gas-phase reaction BMe3 + HF → BMe2F + CH4; transition-state theory on r2SCAN-D4//PBE0-D3(BJ) (remark: not checked against measurements; the barrier from the reactants' complex may be much higher); decadic logarithm of the rate per molecule (s⁻¹) at T = 200 °C with 100 Pa of the co-reactant -4.0; decadic logarithm of the rate per molecule (s⁻¹) at T = 300 °C with 100 Pa of the co-reactant -2.8; decadic logarithm of the rate per molecule (s⁻¹) at T = 400 °C with 100 Pa of the co-reactant -1.9
beta-silicon nitride, magnesium atom occupying a silicon lattice site adjacent to a titanium atom occupying a silicon lattice site (MgSi–TiSi), charge -2, C1 symmetry, local vibrational mode: the 3rd highest of 4, mostly of atoms other than the defect's Mg; RPBE at r2SCAN's lattice (remark: may lie within the host's longitudinal optical band); harmonic wavenumber ν̃ 1133 cm^-1
Ti(NMe2)4 adsorbed on amorphous InGaZnO4 with 6.9 OH per nm², 0.86 intact molecules per nm²; HSE06-D3//r2SCAN+rVV10 (remark: not checked against measurements; one small patch, and a learned potential made the glass; the surface is metastable, as it has a lower form); E$_{slab}$+ads − E$_{slab}$ − E$_{ads}$,free -2.18 eV
polar orthorhombic HfO$_{2}$ (space group 29) with cation-site Sm at 12.5% and compensating O vacancies on 3.12% of the O sublattice, fully relaxed, single Hf$_{28}$Sm$_{4}$O$_{62}$ SQS; PBEsol (remark: not checked against measurements); mean optical dielectric constant 5.02
Sr-substituted rocksalt MgO (1 Sr_Mg per 16-f.u. cell), stress-free, space group Im-3m; r2SCAN+rVV10 (remark: not checked against measurements); O contribution to the valence band maximum 0.96; Mg weight at the conduction band minimum (CBM) 0.48; O weight at the conduction band minimum (CBM) 0.48
bixbyite indium oxide, zinc interstitial defect (Zn$_{\mathrm{i}}$), at the lowest point of the migration energy curve; HSE06 (remark: not checked against measurements); relaxation volume of the defect with charge +2, electron chemical potential at the VBM 8.2 Å^3; defect relaxation volume in charge state +2 at E$_{F}$ = E$_{CBM}$ 20.1 Å^3
dissociation of adsorbed HCN into adsorbed CN and H on the Hf/N-terminated HfN(100) surface; optB88-vdW//rev-vdW-DF2 (remark: the same calculation in rev-vdW-DF2 missed its lab check; the program warned about an electronic state); E$_{TS}$ − E$_{IS}$, with the adsorbed reactant as initial state 0.87 eV
loss of OH from SbO$_{2}$(OH) to give SbO$_{2}$ in the gas phase; B2GP-PLYP-D3(BJ)//ωB97X-D3(BJ) (remark: not checked against measurements); BDE(0 K) 2.90 eV